Simulation summary

Q: What does r²SCAN give for a Ga atom (bonded to 5 O; 3.28 Å from the defect) at an O vacancy holding one H (charge -1; as H on metal; the missing O was bonded to 3 In and 1 Zn; nearest metals Zn at 1.5 Å, Zn at 1.7 Å, Zn at 1.8 Å, Zn at 2.4 Å and Zn at 3.2 Å) in amorphous InGaZnO4 (remark: not checked against measurements; a learned potential made the glass; metals trap two of the electrons, and in HSE06 such forms are almost never as stable as charge +1; includes a lasting rearrangement of the glass; without the cell's charged background, about 0.2 eV higher per unit of positive charge; with the core hole its sign may differ)?
A: The initial-state Ga 1s binding-energy shift (relative to its element's mean in the defect-free film) is 0.00 eV and the initial-state Ga 1s binding-energy shift (relative to the same atom without the defect) is 0.09 eV.